## freestanding Hf<sub>0.5</sub>Zr<sub>0.5</sub>O<sub>2</sub> membrane with (111) faces and 6 cation layers, derived from the monoclinic P21/c polymorph, Hf and Zr in alternate planes, bare, doped with 2 N for O and 1 O vacancy per 49 Å² cell, dopants in the second cation layer
r2SCAN+rVV10 results
remark: not checked against measurements; includes a lasting rearrangement of the host
mean number of cations bound to N: 4
average bond length d<sub>avg</sub> at the N site: 2.150 Å
average Bader charge of N: -1.69 e
closest N···N contact distance: 2.75 Å
d<sub>min</sub>(N–V_O): 2.38 Å
average change in host bond vectors far from the dopant sites: 0.01 Å